First-principles data

The reaction O-H* + GaMe3 → O-GaMe2* + CH4 (GaMe3 = trimethylgallium) at a full inhibitor layer of aniline (bound by aniline + OH* → C6H6N* + H2O; 4.2 per nm²), less one molecule per cell, on amorphous HfO2 with 6.7 OH/nm² (1.19 nm² supercell, gas pressure 10 Pa) was studied in transition-state theory on optB88-vdW//r2SCAN+rVV10 (remark: not checked against measurements; one patch of a glass that a learned potential made; with estimated vibrations), where its log10(r_net / s⁻¹) per site at 150 °C, competing reactions neglected equals -1.0, its log10(r_net / s⁻¹) per site at 250 °C, competing reactions neglected equals -1.4 and its log10(r_net / s⁻¹) per site at 350 °C, competing reactions neglected equals -1.7.
The reaction MoO2(acac)2 → MoO(acac)2* + O* (MoO2(acac)2 = bis(acetylacetonato)dioxomolybdenum) at a full inhibitor layer of acetylacetone (enol) (bound by Hacac → C5H7O2* + ½ H2; 2.7 per nm²) on clean (110) facet of W (in-plane cell area 1.48 nm²) was studied in rev-vdW-DF2//r2SCAN+rVV10 (remark: not checked against measurements; from a constrained structure, not a true saddle; other bonds change too; the inhibitors move aside, over an unknown barrier; the top may be a constrained point on the way into the layer), where its apparent activation energy relative to the separated reactants equals 0.20 eV and its TS energy on the inhibited surface relative to that on the uninhibited surface, each at its best site equals 5.71 eV.
Within r2SCAN+rVV10, Mo(CO)6 adsorbed on TiN(100) (clean surface) (in-plane cell area 1.16 nm²) is found to have an adsorption-induced change in cell dipole moment, positive with the positive end outward of -0.69 e Å, an adsorption-induced change in work function, ΔW of 1.03 eV, a shift in the adsorption energy due to zero-point vibrations of -0.01 eV and a harmonic entropy change of adsorption, ΔS_ads(250 °C, 1 bar) of -222 J/(mol K).
Within transition-state theory on r2SCAN+rVV10, the reaction Ru(EtCp)(dmpd) → C14H19Ru* + H* (by C-H scission; Ru(EtCp)(dmpd) = (2,4-dimethylpentadienyl)(ethylcyclopentadienyl)ruthenium) at a full inhibitor layer of butanethiol (bound by BuSH → C4H9S* + ½ H2; 6.1 per nm²), less one molecule per cell, on clean (111) facet of Cu (1.48 nm² supercell, gas pressure 10 Pa) (remark: not checked against measurements; a product has no bond to the surface, and might desorb; an unconfirmed saddle; with estimated vibrations) is found to have a log10 of the reverse rate constant in s⁻¹ at 250 °C of -6.1.
Within transition-state theory on HSE06-D3(BJ)//r2SCAN+rVV10, the reaction O-[C3H9Si]* + TiBr4 → O-TiBr3* + [C3H9Si]Br at a full inhibitor layer of (dimethylamino)trimethylsilane (bound by SiMe3(NMe2) + H* → SiC3H9* + C2H7N; 2.8 per nm²), less one molecule per cell, on amorphous SiO2 with 4.1 OH/nm² (1.45 nm² supercell, gas pressure 10 Pa) (remark: not checked against measurements; one patch of a glass that a learned potential made; the slab has a lower form; with estimated vibrations) is found to have a log10(r_net / s⁻¹) per site at 250 °C, competing reactions neglected of -13.6, a log10(r_net / s⁻¹) per site at 400 °C, competing reactions neglected of -10.6 and a log10(r_net / s⁻¹) per site at 550 °C, competing reactions neglected of -8.7.
The reaction Ru(EtCp)2 → C14H17Ru* + H* (by C-H scission; Ru(EtCp)2 = bis(ethylcyclopentadienyl)ruthenium) at a full inhibitor layer of aniline (bound by aniline → C6H6N* + ½ H2; 3.3 per nm²), less one molecule per cell, on bare Ru(10-10) (0.92 nm² cell, gas at 10 Pa) was studied in transition-state theory on r2SCAN+rVV10 (remark: not checked against measurements; crowded by its periodic images; r2SCAN+rVV10's magnetism here may be an artefact; with estimated vibrations), where its E_a(from adsorbed state, 250 °C) in the Arrhenius rate law equals 0.10 eV, its log10 of the prefactor of the reaction from the adsorbed state in s⁻¹ at 250 °C equals 13.6 and its decadic logarithm of the rate coefficient in s⁻¹ for reaction out of the adsorbed state at 250 °C equals 12.6.